{"formula": "Li4NiZn3", "sg": "P4/mmm", "case": "constrained to the Mg4NiZn3 lattice", "xc": "DFT-HSE06", "computed E_gap [eV]": 0.0}
{"formula": "Ba2MgP2", "sg": "Cmc21", "xc": "DFT-r2SCAN", "computed E_gap [eV]": 1.2}
{"formula": "NaSrIrH6", "sg": "P3m1", "xc": "WC", "computed E_gap [eV]": 2.6}
{"formula": "InGaS2", "sg": "P21/m", "xc": "DFT-HSE06", "computed E_gap [eV]": 1.5}
{"formula": "ordered NaBa0.5Sr0.5Bi", "sg": "P-4m2", "xc": "DFT-HSE06", "computed E_gap [eV]": 1.1}
{"formula": "Ga2AlP2As", "sg": "I-4m2", "xc": "DD-RSH-CAM", "computed E_gap [eV]": 2.1}
{"formula": "Rb2AgAlCl6", "sg": "Fm-3m", "xc": "DFT-HSE06", "computed E_gap [eV]": 3.7}
{"formula": "Ti4MoCu3", "sg": "P4mm", "xc": "DFT-PBEsol", "computed E_gap [eV]": 0.0}
{"formula": "Cd5SSe4", "sg": "I-4m2", "xc": "DFT-HSE06", "computed E_gap [eV]": 1.6}
{"formula": "SrCr2C2", "sg": "I4/mmm", "case": "-0.5% biaxial strain in the (001) plane", "xc": "DFT-PBEsol", "computed E_gap [eV]": 0.0}
{"formula": "AuC4N3", "sg": "Ima2", "xc": "HSE06+D3", "computed E_gap [eV]": 4.0}
{"formula": "ordered Ba1.5Sr0.5AuO2Br", "sg": "Cm", "xc": "MVS", "computed E_gap [eV]": 2.7}
{"formula": "C11b Cr2Al", "sg": "I4/mmm", "case": "+2% uniaxial strain along [100]", "xc": "BEEF-vdW", "computed E_gap [eV]": 0.0}
{"formula": "GeSiC", "sg": "P3m1", "case": "at 3 gigapascals", "xc": "HSE12s+SOC", "computed E_gap [eV]": 0.0}
{"formula": "PdNiGe", "sg": "P4/nmm", "case": "biaxially strained by -1.5% in the (110) plane", "xc": "HSE12s", "computed E_gap [eV]": 0.0}
{"formula": "ordered In0.5Ga0.25Al0.25Sb", "sg": "I-42m", "xc": "DFT (LDA)", "computed E_gap [eV]": 0.1}
{"formula": "Ca2In2S5", "sg": "P-3m1", "case": "biaxially strained by -1.6% in the (0001) plane", "xc": "DFT (LDA)", "computed E_gap [eV]": 0.6}
{"formula": "Rb2AgRhH6", "sg": "P-3m1", "xc": "optB88-vdW", "computed E_gap [eV]": 2.6}
{"formula": "Ga5AlP3Sb3", "sg": "P3m1", "xc": "TASK", "remark": "doubtful: so small a gap may close between the k-points", "computed E_gap [eV]": 0.1}
{"formula": "CaLa2Mg", "sg": "P4/mmm", "case": "constrained to the CaLa2Zn lattice", "xc": "DFT-HSE06", "computed E_gap [eV]": 0.0}
{"formula": "Sr4AuGa", "sg": "P4/mmm", "xc": "DFT-HSE06", "computed E_gap [eV]": 0.0}
{"formula": "Ti2ZnGa", "sg": "P4/mmm", "xc": "DFT-HSE06", "computed E_gap [eV]": 0.0}
{"formula": "KAg3TiSe4", "sg": "P-43m", "xc": "GW (G0W0@HSE06)", "computed E_gap [eV]": 2.5}
{"formula": "AsTeS", "sg": "C2/m", "xc": "DFT-PBEsol", "computed E_gap [eV]": 0.2}